[RPBE] H diffusion along the coincidence interface of Ir(111) with Ti-terminated TiN(111), matched at 16:13 surface cells, rotated by 13.9°, TiN strained by 0.8% and 0.8% (remark: the same calculation in r2SCAN missed its lab check; an idealized interface): migration barrier of the interstitial H (along [-101]) = 0.43 eV, migration barrier of the interstitial H (along [1-21]) = 0.43 eV